{"compound": "BeCN2", "space_group": "Pna21", "method": "r2SCAN", "electron effective mass [electron masses]": 0.63}
{"compound": "SrGa₂SeS₃", "space_group": "Fddd", "method": "r²SCAN, over all directions", "electron effective mass [electron masses]": 0.75}
{"compound": "SrGeO₂(OH)₂", "space_group": "Fdd2", "method": "HSE06 with spin-orbit coupling where it matters, over all directions", "electron effective mass [electron masses]": 0.44}
{"compound": "Ga₅IrSi₃O₁₅", "space_group": "P1̄", "method": "HSE06 with spin-orbit coupling where it matters, over all directions", "electron effective mass [electron masses]": 0.40}